{"compound": "amorphous Ga-Zn oxide (Ga:Zn = 1:5)", "system": "Zn atom (bonded to 4 O; 3.79 Å from the defect) at an O vacancy holding one H (charge -1; as H on metal; the missing O was bonded to 1 Ga and 2 Zn; nearest metals Zn at 1.8 Å, Zn at 2.1 Å, Zn at 2.7 Å, Zn at 2.7 Å and Ga at 2.9 Å)", "method": "LAK on r2SCAN geometries", "remark": "such values missed their lab check; a learned potential made the glass; metals trap two of the electrons, and in HSE06 such forms are almost never as stable as charge +1", "nuclear quadrupole coupling constant C_Q of ⁶⁷Zn [MHz]": -4.6}
{"compound": "amorphous InGaZnO4", "system": "Zn atom (bonded to 5 O; 2.68 Å from the defect) at interstitial H (charge -1; as H on metal; nearest metals In at 2.1 Å, In at 2.1 Å, Zn at 2.7 Å, Ga at 2.7 Å and In at 2.7 Å)", "method": "LAK on r2SCAN geometries", "remark": "such values missed their lab check; a learned potential made the glass; usually not the lowest form at this charge", "nuclear quadrupole coupling constant C_Q of ⁶⁷Zn [MHz]": -19.0}
{"compound": "amorphous In-Zn oxide (In:Zn = 1:3)", "system": "Zn atom (bonded to 5 O at 1.99 to 2.16 Å), defect-free, quenched sample 4", "method": "r2SCAN with semicore states", "remark": "such values missed their lab check; a learned potential made the glass; the sign means little, as η is near 1", "nuclear quadrupole coupling constant C_Q of ⁶⁷Zn [MHz]": 16.2}
{"compound": "amorphous ternary oxide containing indium and zinc in a mole ratio of 1 to 2", "system": "Zn atom (bonded to 4 O; 3.30 Å from the defect) at an O vacancy (charge 0; the missing O was bonded to 2 In and 3 Zn; nearest metals Zn at 2.0 Å, In at 2.0 Å, Zn at 2.1 Å, In at 2.2 Å and Zn at 2.5 Å)", "method": "HSE06 on r2SCAN geometries", "remark": "such values missed their lab check; a learned potential made the glass; it may ionize in a larger cell", "nuclear quadrupole coupling constant C_Q of ⁶⁷Zn [MHz]": -22.6}